| Formula | Symmetry | Case | Method | Remark | Result |
|---|---|---|---|---|---|
| Ga₅N₄P | R3m, No. 160 | - | TM | - | DOS near EF (about ±0.2 eV) 0.057 states/eV per atom |
| LuO₃ | Cmcm, No. 63 | +2% biaxial strain parallel to (001), zero out-of-plane strain | TM | - | DOS near EF (about ±0.2 eV) 1.079 states/eV per atom |
| Cu₂GeS₂Se | Imm2, No. 44 | - | r2SCAN+D3(BJ)-ATM | - | atomic volume 19 Å³/atom |
| Ga₂SSeTe₂Zn | P1, No. 1 | - | DFT (LDA) | - | atomic volume 25 Å³/atom |
| Cd₂Pt | Fm3̄m, No. 225 | - | DFT-HSE06 | - | atomic volume 22 Å³/atom |
| rhombohedral BaTiO3 | R3m | +2.4% biaxial strain in the (0001) plane | DFT-r2SCAN | - | ε⊥ (normal to the (0001) plane) -0.532 % |
| AgIrS₂ | R3m, No. 160 | lattice fixed to that of KIrS₂ | DFT-r2SCAN | doubtful | average electronic part of the relative permittivity 15.62; mean long-wavelength refractive index 3.952 |
| GeRu₄SnZn₂ | P4/mmm, No. 123 | - | DFT-PBEsol | - | theoretical energy band gap 0.0 eV |